Computed values

When ScBiSb2Te6 [Pm] is calculated with DFT (LDA), the reciprocal of the direction-averaged inverse hole effective mass is 0.109 mₑ and the excess enthalpy over a mechanical mixture of P2/m BiSbTe3 and P2/m ScSbTe3 is -1.480 meV atom⁻¹. When MgZn3Si4N8 [P1, no. 1] is calculated with DFT-PBE, the reciprocal of the direction-averaged inverse hole effective mass is 1.151 mₑ and the excess enthalpy over a mechanical mixture of Pna21 MgSiN2 and Pna21 ZnSiN2 is -1.635 meV atom⁻¹. When WMoS2Te2 [Cm, no. 8] is calculated with rev-vdW-DF2, the reciprocal of the direction-averaged inverse hole effective mass is 1.539 mₑ. We ran DFT (r2SCAN) on BaCeO2F2 [R3m, no. 160] (remark: doubtful) and found that its reciprocal of the direction-averaged inverse hole effective mass is 8.617 mₑ. When In2Al2SiO8 [C2/m, no. 12] is calculated with DFT-PBE, the reciprocal of the direction-averaged inverse hole effective mass is 2.926 mₑ. We ran DFT-PBE on SrCaZr2Nb4O16 [C2, no. 5] and found that its reciprocal of the direction-averaged inverse hole effective mass is 1.905 mₑ and its excess enthalpy over a mechanical mixture of C2 CaZrNb2O8 and C2 SrZrNb2O8 is 1.520 meV atom⁻¹. We ran r²SCAN+rVV10 on a freestanding sheet of WMoO6 [Pmn21, no. 31] (2-layer) and found that its reciprocal of the direction-averaged inverse hole effective mass is 1.152 mₑ. We ran DFT-PBEsol on Ag2Al2Se3S [C2] and found that its reciprocal of the direction-averaged inverse hole effective mass is 0.415 mₑ and its excess enthalpy over a mechanical mixture of I-42d AgAlSe2 and I-42d AgAlS2 is 2.456 meV atom⁻¹. When MgPb4SnSe6 [P2/m, no. 10] is calculated with GLLB-SC, the reciprocal of the direction-averaged inverse hole effective mass is 0.120 mₑ. When Ag2AlInW4O16 [P2] is calculated with SCAN (remark: doubtful), the reciprocal of the direction-averaged inverse hole effective mass is 4.861 mₑ. When CsRbPtCl3Br3 [R3m, no. 160] is calculated with r²SCAN+D3(BJ) (remark: doubtful), the reciprocal of the direction-averaged inverse hole effective mass is 1.706 mₑ. We ran DFT-PBEsol on HfSn2GeO8 [P2/m] and found that its reciprocal of the direction-averaged inverse hole effective mass is 1.613 mₑ, its isotropic shear modulus μ (Hill approximation) is 99.87 GPa, its VRH-averaged elastic modulus E is 258.5 GPa, its Poisson's ratio (Hill) is 0.294, its aggregate compressional wave velocity VP is 6.807 km/s and its polycrystalline transverse sound velocity is 3.675 km/s. When Rb2H4ZnCdO2I6 [P1, no. 1] is calculated with DFT (LDA), the reciprocal of the direction-averaged inverse hole effective mass is 0.833 mₑ. When Ga5P4As [Imm2] is calculated with DFT-PBE, the reciprocal of the direction-averaged inverse hole effective mass is 0.188 mₑ. When Li3P [P6/mmm] is calculated with optB88-vdW, the reciprocal of the direction-averaged inverse hole effective mass is 0.672 mₑ. When anti-Ruddlesden-Popper Ca4Sb2O [I4/mmm, no. 139] is calculated with rSCAN, the reciprocal of the direction-averaged inverse hole effective mass is 0.291 mₑ.